First-principles data

Calculations on Sc₂GaC (C2/c) with r2SCAN meta-GGA yield a plasma frequency of 3.20 eV, a rms Fermi velocity of 3.34 ×10⁵ m/s, a resistivity times mean free path of 26.1 ×10⁻¹⁶ Ω m², a lowest plasma frequency of 0.61 eV, a highest plasma frequency of 3.91 eV and a resistivity times mean free path along best axis of 18.1 ×10⁻¹⁶ Ω m².
With r2SCAN meta-GGA, we obtain for Ca₄CuZn₃ (Pmm2) a plasma frequency of 4.62 eV, a rms Fermi velocity of 5.62 ×10⁵ m/s, a resistivity times mean free path of 13.9 ×10⁻¹⁶ Ω m², a lowest plasma frequency of 3.40 eV, a highest plasma frequency of 5.63 eV and a resistivity times mean free path along best axis of 9.71 ×10⁻¹⁶ Ω m².